Q: What does HSE06 give for Ti$_2$VCN$_2$ in I4/mmm?
A: The theoretical band gap E$_g$ is 0.00 eV.

Q: What does TASK give for a (11-20)-oriented surface of Mg$_2$SeTe in R-3m (d$_{slab}$ = 6.0 Å)?
A: The ionization energy is 4.45 eV.

Task: estimate the LDA result for P substituting for O in scheelite-type CaMoO4 in I41/a (1 in 16) (remark: doubtful: it includes the strain energy of another functional's geometry).
Answer: substitutional energy 6.89 eV

Q: What does LDA give for the (010) surface of TiTaNi2Si2 in Amm2 (7.9 Å film)?
A: The vacuum work function is 4.72 eV.